Calculated properties

HSE06 run on CuGaMn(11-20) slab (space group P6_3/mmc), film 8.2 angstroms in thickness (remark: doubtful: it includes the strain energy of another functional's geometry) finished: surface energy = 1.19 J/m^2
r²SCAN run on ordered Sn0.1Ge0.9 (space group I-4m2), neutral Ge-site vacancy (site 1 of 5), cell size N_atoms = 30 finished: electronic density of states near the Fermi level (within about 0.4 eV) = 0.196 states/eV per atom
PBEsol+SOC run on FeB2 (space group P63/mmc) finished: electronic density of states near the Fermi level (within about 0.2 eV) = 0.454 states/eV per atom
vdW-DF3-opt1 run on Nb5Ta6 (space group C2/m) (remark: doubtful: it includes the strain energy of another functional's geometry) finished: E_f = 0.00 eV atom⁻¹